Simulation summary

Calculations on trigonal Ti2O (0001) deposited on hexagonal Ti (0001), coincidence cell 3 with r2SCAN+rVV10 yield a work of separation of 4.33 J/m², a shortest distance across of 2.61 Å and a contact potential of 0.0481 eV.

Calculations on CrB-type TaB (010) deposited on cubic AlP (110) with r2SCAN+rVV10 (remark: this method failed a lab check: work of separation) yield a work of separation of 3.43 J/m².

Calculations on cubic SrMg (110) deposited on tetragonal CuAl2 (110) with r2SCAN+rVV10 yield a work of separation of 1.77 J/m², a shortest distance across of 2.62 Å and a contact potential of -1.58 eV.

With r2SCAN+rVV10, we obtain for rhombohedral ZnSnF6 (11-20) deposited on zircon-type HfSiO4 (110) a work of separation of 1.29 J/m², a shortest distance across of 1.99 Å and an interface dipole of 0.806 eV.

With r2SCAN+rVV10, we obtain for P42/mnm TiO2(110) on Fm-3m Li2Te(110) a work of separation of 0.895 J/m², a shortest distance across of 1.98 Å and an interface dipole of 0.250 eV.

With r2SCAN+rVV10, we obtain for Pm-3m KHgF3(110) on F-43m InAs(110), fit 2 a work of separation of 1.26 J/m², a shortest distance across of 2.10 Å and an interface dipole of 0.225 eV.

Calculations on bcc V (100) deposited on rocksaline MgMoN2 (10-12) with r2SCAN+rVV10 (remark: this method failed a lab check: work of separation) yield a work of separation of 5.33 J/m².

With r2SCAN+rVV10, we obtain for bcc Na (100) deposited on WC-type MoP (10-11), coincidence cell 2 a work of separation of 1.38 J/m², a shortest distance across of 2.75 Å and a contact potential of -1.74 eV.

With r2SCAN+rVV10, we obtain for hexagonal Nb2GaC (0001) deposited on hexagonal Zr5Ge3 (0001) a work of separation of 4.15 J/m², a shortest distance across of 2.71 Å and a contact potential of 0.813 eV.

Calculations on tetragonal Sn (100) deposited on tetragonal TaO2 (101), coincidence cell 3 with r2SCAN+rVV10 yield a work of separation of 1.14 J/m², a shortest distance across of 2.92 Å and a contact potential of 0.892 eV.

Calculations on fcc Ag (111) deposited on monoclinic HgCdO2 (11-1) with r2SCAN+rVV10 (remark: this method failed a lab check: work of separation) yield a work of separation of 1.06 J/m².

Calculations on Fm-3m Cu(111) on P63/mmc Hf(0001), fit 2 with r2SCAN+rVV10 yield a work of separation of 4.00 J/m², a shortest distance across of 2.59 Å and a contact potential of 0.529 eV.